Computed values

[PBEsol on rescaled r2SCAN geometries] WN (Pm-3m), O trapped at a vacancy of W (remark: not checked against measurements; the lowest interstitial has a host atom off its site, which may take a high barrier to reach; in the undisturbed crystal it would dissolve less, bind to vacancies much more strongly and perhaps move faster): base-10 logarithm of the number of vacancies per host atom needed to bind half of the oxygen atoms at 100 °C = -34.4, base-10 logarithm of the number of vacancies per host atom needed to bind half of the oxygen atoms at 400 °C = -19.3, base-10 logarithm of the number of vacancies per host atom needed to bind half of the oxygen atoms at 800 °C = -12.3